DFT results

amorphous InGaZnO4 cooled from the melt at 270 K/ps, In atom (neighbours O at 2.10, 2.16, 2.22, 2.23, 2.24 and 2.27 Å; nearest metal Zn at 3.09 Å; 5.0 Å from the defect) at an O vacancy (charge +1; the missing O was bonded to 2 In, 1 Ga and 1 Zn; nearest metals Ga at 1.9 Å, Zn at 2.0 Å, In at 2.2 Å, In at 2.3 Å and In at 3.7 Å) by r²SCAN (remark: a learned potential made the glass; it may ionize in a larger cell; this form is never the stable one in HSE06) => net s spin on the atom (in its PAW sphere) 0.008 electrons, net p spin on the atom (in its PAW sphere) 0.003 electrons, net d spin on the atom (in its PAW sphere) 0.001 electrons